DFT results

Formula	System	Functional	Remark	ZPE correction to the activation barrier, relative to the adsorbed state [eV]	ZPE(TS) − ZPE(separated reactants) [eV]
silanol-terminated SiO₂(101) in the α-cristobalite structure, αOH = 4.9 OH/nm² (single silanols only)	reaction O-Ta(NMe2)4* + NH3 → O-Ta(NH2)(NMe2)3* + HNMe2 (co-reactant's ligand exchange; following O-H* + Ta(NMe2)5 → O-Ta(NMe2)4* + HNMe2; the grafted Ta is bonded to one O of the surface), surface cell area 1.63 nm²	r2SCAN+rVV10	the saddle may be that of another motion	-0.05	0.08